Computed values

The etch step (*N)SiF3 + HF(g) → *NH + SiF4(g) (HF breaking the last Si-N back bond; once the site has reacted with 2 HF; the site also has a dative bond to *NH2) on (10-10) face of beta-Si3N4 carrying 4.5 NH2 and 4.5 NH groups per square nanometer (1.32 nm² cell) was studied in HSE06-D3(BJ)//r2SCAN+rVV10, where its theoretical electronic gap of the starting thin slab model, counting surface states equals 4.70 eV, its highest occupied level of the slab relative to the vacuum level before reaction equals -5.64 eV, its position of the slab's lowest empty level prior to reaction, with the vacuum level set to zero equals -0.94 eV, its theoretical transition-state bandgap of the thin slab with surface states equals 4.77 eV, its theoretical HOMO–LUMO gap of the thin slab after the step (including surface states, any gaseous product removed) equals 4.59 eV and its E_HOMO of the reacted slab (E_vac = 0, any gas product removed) equals -5.46 eV.
The reaction O-Sn(NMe2)3* + H2O2 → O-Sn(NMe2)2(OOH)* + HNMe2 (co-reactant's ligand exchange; following O-H* + Sn(NMe2)4 → O-Sn(NMe2)3* + HNMe2; the grafted Sn is bonded to one O of the surface) on α-cristobalite SiO2(101) with 4.9 single silanols per nm² (1.63 nm² cell) was studied in HSE06-D3(BJ)//r2SCAN+rVV10, where its theoretical E_gap (thin slab, incl. surface states, before reaction) equals 4.55 eV, its highest occupied level of the slab relative to the vacuum level before the reaction equals -5.78 eV, its slab ε_LUMO referenced to the vacuum level (before reaction) equals -1.24 eV, its theoretical transition-state bandgap of the thin slab with surface states included equals 4.62 eV, its theoretical post-reaction bandgap of the thin slab with surface states included and any volatile product desorbed equals 4.52 eV and its post-reaction HOMO level of the slab relative to E_vac (any gaseous by-product removed) equals -6.64 eV.
Within HSE06-D3(BJ)//r2SCAN+rVV10, the etch step (*Si)2(*SiH)SiH + Br(g) → (*Si)2(*SiH)Si• + HBr(g) (Br• taking H) on H-terminated Si(100)-(2×1) (one H per dimer atom) (1.18 nm² cell) (remark: its k-points omit Γ, so the gap may be too wide) is found to have a theoretical electronic gap of the starting thin slab model, counting surface states of 2.12 eV, a highest occupied level of the slab relative to the vacuum level before reaction of -5.50 eV, a position of the slab's lowest empty level prior to reaction, with the vacuum level set to zero of -3.38 eV, a theoretical HOMO–LUMO gap of the thin slab after the step (including surface states, any gaseous product removed) of 1.47 eV, an E_HOMO of the reacted slab (E_vac = 0, any gas product removed) of -5.29 eV and a lowest unoccupied energy level of the slab relative to vacuum after the reaction step and removal of any gaseous product of -3.82 eV.